We ran transition-state theory on HSE06-D3(BJ)//r2SCAN+rVV10 with a CCSD(T) cluster correction on the reaction GeCl4(g) → GeCl3* + Cl* (dissociative adsorption) at two bonded surface atoms (bare Si and bare Si) on otherwise H-covered Si(110) (1.25 nm² cell) (remark: r2SCAN+rVV10 missed its lab check on barriers) and found that its log10 of the surface reaction rate constant in s⁻¹, starting from the adsorbed state, at 800 °C is 11.2 and its log10 of the surface reaction rate constant in s⁻¹, starting from the adsorbed state, at 1000 °C is 11.3.